{"compound": "hexagonal TaSi2 (tantalum disilicide)", "space_group": "P6222", "system": "vacancy-mediated migration of Au, substitutional on the Ta site, paired with V_Ta", "method": "RPBE on r2SCAN geometries", "remark": "the same calculation in r2SCAN missed its lab check; an upper bound", "activation energy for diffusion with a frozen-in vacancy concentration [eV]": 4.85}
{"compound": "bare Mo(110)", "system": "C atom (bonded to O and W; one of 3 alike) of intact adsorbed W(CO)6, coverage 0.89 per nm²", "method": "r2SCAN+rVV10", "remark": "partly dissociated, with a bond stretched by over 18%", "length of the C–O bond [Å]": 1.14, "length of the C–W bond [Å]": 2.01, "height above the topmost non-hydrogen atom of the adsorbate-free surface [Å]": 3.6}
{"compound": "neutral Be atom interacting with a neutral Ru atom in vacuum", "system": "CM-frame energies, classical scattering off the repulsive wall of the lowest electronic state found", "method": "scalar-relativistic r2SCAN", "remark": "not checked against measurements", "diffusion cross section at 100 eV [Å²]": 2.14, "diffusion cross section at 300 eV [Å²]": 1.19, "diffusion cross section at 1000 eV [Å²]": 0.534, "diffusion cross section at 3000 eV [Å²]": 0.223}
{"compound": "zinc blende indium monoarsenide", "system": "Sc on the In site, electrically neutral, 1x10^20 defects/cc", "method": "HSE06 (partly with r2SCAN force constants) + T-matrix and Boltzmann transport", "remark": "the same calculation in r2SCAN missed its lab check", "average phonon-defect scattering rate at 0.5 THz due to the mass difference only [ns⁻¹]": 0.020, "average phonon-defect scattering rate at 1 THz due to the mass difference only [ns⁻¹]": 0.43, "average phonon-defect scattering rate at 1.5 THz due to the mass difference only [ns⁻¹]": 4.6, "average phonon-defect scattering rate at 2 THz due to the mass difference only [ns⁻¹]": 29}
{"compound": "β-trisilicon tetranitride", "system": "P on the Si site, lowest-energy configuration for each charge state", "method": "HSE", "remark": "not checked against measurements", "hydrostatic strain-induced shift in formation energy for charge state q = -1 at ΔV/V = -1.5%, with E_F at the valence band maximum [meV]": 42, "hydrostatic strain-induced shift in formation energy for charge state q = -1 at ΔV/V = +1.5%, with E_F at the valence band maximum [meV]": -54, "strain-induced shift in formation energy under -2% in-plane biaxial strain on (001), q = -1, E_F = E_VBM [meV]": 266, "strain-induced shift in formation energy under +2% in-plane biaxial strain on (001), q = -1, E_F = E_VBM [meV]": -376, "formation enthalpy change of the defect in charge state -1 with uniaxial loading along [100] to -1% strain, preferred orientation, Fermi energy at the valence-band edge [meV]": -6, "formation enthalpy change of the defect in charge state -1 with uniaxial loading along [100] to +1% strain, preferred orientation, Fermi energy at the valence-band edge [meV]": -69}
{"compound": "Al-terminated L12 Al3Sc(211) with a flat, clean surface", "system": "minimal surface repeat unit", "method": "r2SCAN + Boltzmann transport", "remark": "this method missed its lab check on pure metals", "1 - p (0 for a specular surface)": 0.643, "resistivity size-effect coefficient per surface, Δρ × t, thick-film limit, average over current directions [μΩ cm nm]": 15.34, "Δρ·d per surface, thick-film limit, I ∥ [01-1] [μΩ cm nm]": 12.23, "Δρ·d per surface, thick-film limit, I ∥ [1-1-1] [μΩ cm nm]": 18.42, "diffuse fraction (1 − p) for the unrelaxed atomic positions, 0 for mirror-like reflection": 0.671, "dρ/d(1/t) per surface in the thick-film limit for specularity parameter p = 0 [μΩ cm nm]": 23.84}
{"compound": "gas-phase dissociative electron attachment e⁻ + c-C5H10 → C5H9⁻ (SMILES [CH]1CCCC1) + H", "system": "parent molecule: cyclopentane", "method": "ωB97M-V//ωB97X-D3(BJ)", "remark": "not checked against measurements", "0 K thermochemical limit for the reaction [eV]": 4.26}
{"compound": "distorted, bare (100) slab of cubic TaN", "system": "O atom (in OH; bonded to H, and to Ta of the surface) of reacted acetylacetone (enol) (split into C5H7O (on Ta) and OH (on Ta)), surface coverage 0.65 nm⁻²", "method": "PBEsol ΔSCF on r2SCAN+rVV10 geometries", "remark": "its lab check passed, but had no case like this; the thin slab distorts; the surface is metastable, as it has a lower form; the slab is probably too thin, so it may be 0.4 eV off; other products may be lower", "binding energy E_b of the oxygen 1s level with respect to the Fermi energy after calibration to one experimental line [eV]": 531.19}